Q: What does HISS give for hydrogen interstitial in low-density a-InGaZnO<sub>4</sub> with a density of 4.75 g cm⁻³ (mean over sites) (remark: a learned potential made the glass; not checked against measurements)?
A: The thermodynamic transition level (+1/-1) below E<sub>C</sub> (only the hydride considered at q = -1) is -0.29 eV.

Q: What does HISS give for oxygen vacancy in amorphous In–Ga–Zn–O (In:Ga:Zn = 3:2:1) (mean over sites) (remark: a learned potential made the glass; not checked against measurements; some of its traps are shallow in r2SCAN, and may ionise in a larger cell)?
A: The (+2/0) CTL below the CBM is 0.03 eV, the E<sub>CBM</sub> − ε(+2/0), with any energy-lowering hop made in each charge state is -0.17 eV and the trap depth of ε(+2/0) below the CBM, no hop between the two charge states is 0.19 eV.